Simulation summary

Q: What does r2SCAN+rVV10 give for SnBSe3 (P1) (at 300 K)?
A: The phonon thermal conductivity (κ$_{ph}$) is 1.1 W/(m K), the monoisotopic lattice thermal conductivity is 1.1 W/(m K), the lattice thermal conductivity κ$_{L}$ for 100 nm grains is 0.78 W/(m K), the lattice thermal diffusivity (D$_{lat}$) is 0.75 mm²/s, the constant-volume volumetric heat capacity ρc_v is 1.47 MJ/(m³ K) and the anharmonic phonon linewidth as a percentage of phonon frequency (weighted by heat capacity) is 2.8.

Task: estimate the r2SCAN+U result for ZnFeP$_{2}$O$_{8}$ (P2$_{1}$/m) (calculated at 600 K) (remark: metallic, and in good metals electrons carry most of the heat; the lattice part leaves out scattering by electrons, so may be too high).
Answer: phonon thermal conductivity (κ$_{ph}$) 1.7 W/(m K), monoisotopic lattice thermal conductivity 1.7 W/(m K), lattice thermal conductivity κ$_{L}$ for 100 nm grains 1.5 W/(m K), lattice thermal diffusivity (D$_{lat}$) 0.53 mm²/s, constant-volume volumetric heat capacity ρc_v 3.20 MJ/(m³ K) and anharmonic phonon linewidth as a percentage of phonon frequency (weighted by heat capacity) 6.1